With r²SCAN+rVV10, we obtain for CuRb2CsO2 (space group #139) a principal EFG component Vzz at the Cs site of 11.7 ×10²¹ V/m², a ηQ(Cs) of 0.00, an unsigned quadrupole coupling constant (QCC) of Cs of 0.973 MHz, a highest ν_NQR(Cs) of 0.209 MHz, a principal EFG component Vzz at the Rb site of 5.17 ×10²¹ V/m² and a ηQ(Rb) of 0.00.

Calculations on Pb3Zr5Ge (space group #193) with r2SCAN yield a principal EFG component Vzz at the Pb site of -21.9 ×10²¹ V/m², a ηQ(Pb) of 0.76, a principal EFG component Vzz at the Ge site of 10.5 ×10²¹ V/m², a ηQ(Ge) of 0.00, an unsigned quadrupole coupling constant (QCC) of Ge of 49.9 MHz and a highest ν_NQR(Ge) of 8.32 MHz.

With r²SCAN+U+rVV10, we obtain for MnSrTlI5 (space group #15) a principal EFG component Vzz at the Tl site of 15.2 ×10²¹ V/m², a ηQ(Tl) of 0.27, a principal EFG component Vzz at the Sr site of -4.27 ×10²¹ V/m², a ηQ(Sr) of 0.31, an unsigned quadrupole coupling constant (QCC) of Sr of 31.5 MHz and a highest ν_NQR(Sr) of 5.21 MHz.

With r2SCAN, we obtain for Rh3Mg (space group #44) a principal EFG component Vzz at the Mg site of 1.36 ×10²¹ V/m², a ηQ(Mg) of 0.34, an unsigned quadrupole coupling constant (QCC) of Mg of 6.53 MHz and a highest ν_NQR(Mg) of 1.92 MHz.

With r2SCAN, we obtain for K2ZrO6H6 (space group #148) a principal EFG component Vzz at the H site of 3.50 ×10²¹ V/m², a ηQ(H) of 0.01, an unsigned quadrupole coupling constant (QCC) of H of 0.242 MHz and a highest ν_NQR(H) of 0.182 MHz.

With r²SCAN+rVV10, we obtain for BiHfCa (space group #129) a principal EFG component Vzz at the Ca site of -1.47 ×10²¹ V/m², a ηQ(Ca) of 0.00, an unsigned quadrupole coupling constant (QCC) of Ca of 1.45 MHz, a highest ν_NQR(Ca) of 0.310 MHz, a principal EFG component Vzz at the Hf site of 12.9 ×10²¹ V/m² and a ηQ(Hf) of 0.00.

Calculations on SrCa2ZnN (space group P4/mmm) with r²SCAN+rVV10 yield a principal EFG component Vzz at the Sr site of -17.0 ×10²¹ V/m², a ηQ(Sr) of 0.00, an unsigned quadrupole coupling constant (QCC) of Sr of 125 MHz, a highest ν_NQR(Sr) of 20.9 MHz, a principal EFG component Vzz at the Ca site of -9.97 ×10²¹ V/m² and a ηQ(Ca) of 0.01.

With r²SCAN+rVV10, we obtain for Sn3Na2Te6 (space group #12) a principal EFG component Vzz at the Na site of -0.31 ×10²¹ V/m², a ηQ(Na) of 0.03, an unsigned quadrupole coupling constant (QCC) of Na of 0.777 MHz and a highest ν_NQR(Na) of 0.388 MHz.

With r²SCAN+rVV10, we obtain for Y5Zn2Te2 (space group Cmce) a principal EFG component Vzz at the Zn site of 2.56 ×10²¹ V/m², a ηQ(Zn) of 0.46, an unsigned quadrupole coupling constant (QCC) of Zn of 7.55 MHz, a highest ν_NQR(Zn) of 2.18 MHz, a principal EFG component Vzz at the Te site of -3.52 ×10²¹ V/m² and a ηQ(Te) of 0.61.

Calculations on Tl2Zr6H (space group #225) with r2SCAN yield a principal EFG component Vzz at the Zr site of -6.62 ×10²¹ V/m², a ηQ(Zr) of 0.00, an unsigned quadrupole coupling constant (QCC) of Zr of 28.2 MHz, a highest ν_NQR(Zr) of 8.45 MHz, a principal EFG component Vzz at the Tl site of 0.00 ×10²¹ V/m² and a principal EFG component Vzz at the H site of 0.00 ×10²¹ V/m².

Calculations on InAu11Ba (space group #12) with r2SCAN yield a principal EFG component Vzz at the Ba site of -0.81 ×10²¹ V/m², a ηQ(Ba) of 0.65, an unsigned quadrupole coupling constant (QCC) of Ba of 4.62 MHz, a highest ν_NQR(Ba) of 2.47 MHz, a principal EFG component Vzz at the In site of -9.39 ×10²¹ V/m² and a ηQ(In) of 0.33.

Calculations on Fr2KGdCl6 (space group Fm-3m) with r²SCAN+rVV10 yield a principal EFG component Vzz at the Fr site of 0.00 ×10²¹ V/m², a principal EFG component Vzz at the K site of 0.00 ×10²¹ V/m², a principal EFG component Vzz at the Gd site of 0.00 ×10²¹ V/m², a principal EFG component Vzz at the Cl site of 1.81 ×10²¹ V/m², a ηQ(Cl) of 0.00 and an unsigned quadrupole coupling constant (QCC) of Cl of 3.57 MHz.